Computed values

## V2NiRu7Si6 in Fmm2, orthorhombic
PBEsol results
density ρ: 8.705 g cm⁻³
average distance from each atom to its closest neighbor: 2.433 Å
a-axis lattice constant: 8.182 Å
unit cell dimension b: 8.204 Å
lattice parameter c: 11.78 Å
mean nearest-neighbour (NN) distance of ruthenium for a coordination number of 14: 2.695 Å

## FrCs3CuBr3 in Amm2, orthorhombic
PBEsol results
density ρ: 4.066 g cm⁻³
average distance from each atom to its closest neighbor: 3.597 Å
a-axis lattice constant: 5.095 Å
unit cell dimension b: 14.48 Å
lattice parameter c: 10.24 Å
mean nearest-neighbour (NN) distance of francium for a coordination number of 6: 3.635 Å

## Sn3Si2C in Cm, monoclinic
r2SCAN results
density ρ: 5.449 g cm⁻³
average distance from each atom to its closest neighbor: 2.222 Å
a-axis lattice constant: 15.01 Å
unit cell dimension b: 3.118 Å
lattice parameter c: 5.969 Å
interaxial angle β in the conventional cell: 112.2 deg

## PtPdSe3S in Cm, monoclinic
r2SCAN+D3(BJ) results
density ρ: 7.308 g cm⁻³
average distance from each atom to its closest neighbor: 2.452 Å
a-axis lattice constant: 11.50 Å
unit cell dimension b: 3.635 Å
lattice parameter c: 6.307 Å
interaxial angle β in the conventional cell: 100.5 deg

## Mn2CoS5O in Cm
r2SCAN+rVV10 results
density ρ: 3.792 g cm⁻³
average distance from each atom to its closest neighbor: 2.142 Å
a-axis lattice constant: 14.64 Å
unit cell dimension b: 3.195 Å
lattice parameter c: 6.830 Å
interaxial angle β in the conventional cell: 108.8 deg

## Ga2Si2O7 in C2/m, monoclinic
r2SCAN results
density ρ: 4.459 g cm⁻³
average distance from each atom to its closest neighbor: 1.676 Å
a-axis lattice constant: 6.263 Å
unit cell dimension b: 8.101 Å
lattice parameter c: 4.669 Å
interaxial angle β in the conventional cell: 104.7 deg

## Hg2Mo2Ni3Ir in I4mm, tetragonal
r2SCAN results
density ρ: 13.67 g cm⁻³
average distance from each atom to its closest neighbor: 2.656 Å
a-axis lattice constant: 3.911 Å
lattice parameter c: 15.26 Å
mean nearest-neighbour (NN) distance of iridium for a coordination number of 12: 2.771 Å
mean nearest-neighbour (NN) distance of nickel for a coordination number of 12: 2.737 Å

## Tl2TeCl4Br2 in I4/m, tetragonal
HSE06 results
density ρ: 4.750 g cm⁻³
average distance from each atom to its closest neighbor: 2.763 Å
a-axis lattice constant: 7.324 Å
lattice parameter c: 10.92 Å
average nearest-neighbor distance for bromine atoms: 2.710 Å

## FePt3Au2 in C2/m, monoclinic
r2SCAN results
density ρ: 18.33 g cm⁻³
average distance from each atom to its closest neighbor: 2.724 Å
a-axis lattice constant: 12.06 Å
unit cell dimension b: 2.817 Å
lattice parameter c: 5.680 Å
interaxial angle β in the conventional cell: 103.6 deg

## Y4BSeS2 in Cmmm, orthorhombic
r2SCAN results
density ρ: 4.894 g cm⁻³
average distance from each atom to its closest neighbor: 2.692 Å
a-axis lattice constant: 7.972 Å
unit cell dimension b: 11.12 Å
lattice parameter c: 3.898 Å
mean nearest-neighbour (NN) distance of selenium for a coordination number of 6: 2.965 Å

## MgNi5As2 in C2/m, monoclinic
r2SCAN results
density ρ: 7.373 g cm⁻³
average distance from each atom to its closest neighbor: 2.330 Å
mean nearest-neighbour (NN) distance of arsenic for a coordination number of 7: 2.343 Å

## TaV4Pd in Cmmm, orthorhombic
r2SCAN results
density ρ: 9.460 g cm⁻³
average distance from each atom to its closest neighbor: 2.514 Å
a-axis lattice constant: 4.480 Å
unit cell dimension b: 12.54 Å
lattice parameter c: 3.068 Å
mean nearest-neighbour (NN) distance of vanadium for a coordination number of 8: 2.635 Å

## Li2Mg2BiAs in P-4m2, tetragonal
PBEsol results
density ρ: 4.288 g cm⁻³
average distance from each atom to its closest neighbor: 2.749 Å
mean nearest-neighbour (NN) distance of arsenic for a coordination number of 8: 2.738 Å
mean nearest-neighbour (NN) distance of bismuth for a coordination number of 8: 2.851 Å

## Ag4MnCoAl2S8 in C2, monoclinic
r2SCAN results
density ρ: 4.225 g cm⁻³
average distance from each atom to its closest neighbor: 2.325 Å
a-axis lattice constant: 7.966 Å
unit cell dimension b: 10.59 Å
lattice parameter c: 7.973 Å
interaxial angle β in the conventional cell: 90.08 deg

## Pd2Au8InSn in P-1
r2SCAN results
density ρ: 15.77 g cm⁻³
average distance from each atom to its closest neighbor: 2.816 Å
a-axis lattice constant: 5.250 Å
unit cell dimension b: 6.315 Å
lattice parameter c: 7.063 Å
mean nearest-neighbour (NN) distance of indium for a coordination number of 12: 2.933 Å

## Ti3Fe2Ru4Si3 in Imm2, orthorhombic
r2SCAN results
density ρ: 8.140 g cm⁻³
average distance from each atom to its closest neighbor: 2.512 Å
a-axis lattice constant: 4.151 Å
unit cell dimension b: 12.45 Å
lattice parameter c: 5.874 Å
mean nearest-neighbour (NN) distance of iron for a coordination number of 8: 2.529 Å

## Mg2MnIBr5 in Cm, monoclinic
r2SCAN+rVV10 results
density ρ: 4.144 g cm⁻³
average distance from each atom to its closest neighbor: 2.684 Å
a-axis lattice constant: 6.718 Å
unit cell dimension b: 11.67 Å
lattice parameter c: 6.442 Å
interaxial angle β in the conventional cell: 90.09 deg

## K4AuCuP2 in C2/m, monoclinic
r2SCAN results
density ρ: 3.709 g cm⁻³
average distance from each atom to its closest neighbor: 2.797 Å
a-axis lattice constant: 7.459 Å
unit cell dimension b: 9.806 Å
lattice parameter c: 5.863 Å
interaxial angle β in the conventional cell: 91.23 deg

## MgCd2ZnS4 in P-42m, tetragonal
HSE06 results
density ρ: 3.943 g cm⁻³
average distance from each atom to its closest neighbor: 2.424 Å
a-axis lattice constant: 5.710 Å
lattice parameter c: 5.718 Å
mean nearest-neighbour (NN) distance of sulfur for a coordination number of 4: 2.476 Å

## Ni3PtPd3Al in C2/c, monoclinic
r2SCAN results
density ρ: 11.24 g cm⁻³
average distance from each atom to its closest neighbor: 2.593 Å
a-axis lattice constant: 5.301 Å
unit cell dimension b: 15.13 Å
lattice parameter c: 5.292 Å
interaxial angle β in the conventional cell: 92.86 deg

## LaYMg6 in P4/mmm, tetragonal
r2SCAN results
density ρ: 3.049 g cm⁻³
average distance from each atom to its closest neighbor: 3.193 Å
a-axis lattice constant: 5.232 Å
lattice parameter c: 7.434 Å
mean nearest-neighbour (NN) distance of magnesium for a coordination number of 8: 3.209 Å

## BeZnTeS in Cm, monoclinic
PBEsol results
density ρ: 4.724 g cm⁻³
average distance from each atom to its closest neighbor: 2.263 Å
a-axis lattice constant: 12.83 Å
unit cell dimension b: 3.881 Å
lattice parameter c: 6.714 Å
interaxial angle β in the conventional cell: 100.2 deg

## Y4Co2InGa3 in Cm
PBEsol results
density ρ: 6.507 g cm⁻³
average distance from each atom to its closest neighbor: 2.615 Å
a-axis lattice constant: 10.89 Å
unit cell dimension b: 3.760 Å
lattice parameter c: 10.79 Å
interaxial angle β in the conventional cell: 112.8 deg

## HfZrAl in P6_3/mmc, hexagonal
r2SCAN results
density ρ: 8.151 g cm⁻³
average distance from each atom to its closest neighbor: 2.856 Å
a-axis lattice constant: 4.857 Å
lattice parameter c: 5.918 Å
mean nearest-neighbour (NN) distance of zirconium for a coordination number of 11: 3.132 Å
mean nearest-neighbour (NN) distance of hafnium for a coordination number of 11: 3.032 Å

## Sb6Se6Te2S in Cm, monoclinic
HSE06+D3 results
density ρ: 5.894 g cm⁻³
average distance from each atom to its closest neighbor: 2.783 Å
a-axis lattice constant: 7.007 Å
unit cell dimension b: 12.14 Å
lattice parameter c: 10.15 Å
interaxial angle β in the conventional cell: 103.2 deg

## LuZrCoNiAl in Pmm2, orthorhombic
r2SCAN results
density ρ: 8.209 g cm⁻³
average distance from each atom to its closest neighbor: 2.534 Å
a-axis lattice constant: 4.088 Å
unit cell dimension b: 5.250 Å
lattice parameter c: 7.743 Å
mean nearest-neighbour (NN) distance of lutetium for a coordination number of 15: 3.056 Å

## Ag7AuGa2Sb in Cm, monoclinic
PBEsol results
density ρ: 10.63 g cm⁻³
average distance from each atom to its closest neighbor: 2.781 Å
a-axis lattice constant: 14.65 Å
unit cell dimension b: 4.068 Å
lattice parameter c: 6.647 Å
interaxial angle β in the conventional cell: 106.9 deg

## Pd3AgCu3AuIn4 in P3m1, trigonal
r2SCAN results
density ρ: 10.60 g cm⁻³
average distance from each atom to its closest neighbor: 2.694 Å
a-axis lattice constant: 4.464 Å
lattice parameter c: 11.57 Å
mean nearest-neighbour (NN) distance of copper for a coordination number of 14: 2.946 Å
mean nearest-neighbour (NN) distance of gold for a coordination number of 14: 3.020 Å

## ZrMn6AlIn4Sn in P-6m2
r2SCAN results
density ρ: 7.041 g cm⁻³
average distance from each atom to its closest neighbor: 2.771 Å
a-axis lattice constant: 5.521 Å
lattice parameter c: 9.164 Å
mean nearest-neighbour (NN) distance of tin for a coordination number of 6: 2.911 Å
mean nearest-neighbour (NN) distance of indium for a coordination number of 6: 2.844 Å

## BaSrGa2F10 in C2, monoclinic
HSE06 results
density ρ: 3.946 g cm⁻³
average distance from each atom to its closest neighbor: 1.972 Å
a-axis lattice constant: 9.441 Å
unit cell dimension b: 6.833 Å
lattice parameter c: 7.957 Å
interaxial angle β in the conventional cell: 114.7 deg

## Mo4CrW3Mn4Al4 in P-43m
PBEsol results
remark: not the ground state
density ρ: 9.896 g cm⁻³
average distance from each atom to its closest neighbor: 2.588 Å
a-axis lattice constant: 6.043 Å
mean nearest-neighbour (NN) distance of chromium for a coordination number of 8: 2.561 Å
mean nearest-neighbour (NN) distance of tungsten for a coordination number of 8: 2.636 Å

## Sc2InSi2 in P4/mbm, tetragonal
r2SCAN results
density ρ: 4.627 g cm⁻³
average distance from each atom to its closest neighbor: 2.598 Å
a-axis lattice constant: 6.891 Å
lattice parameter c: 3.943 Å
mean nearest-neighbour (NN) distance of indium for a coordination number of 4: 2.750 Å